DFT results

compound & symmetry & system & method & remark & spring constant along the Au–Ge axis for each of the 6 nearest Ge atoms [eV/Å²] \\
\hline
diamond-cubic Ge & Fd-3m & interstitial Au, charge +1 & GGA-PBEsol & the host's gap nearly or wholly closes in this functional; rough, as an atom is too loosely held to be harmonic; sensitive to a small gap between the defect's levels & 4.4 \\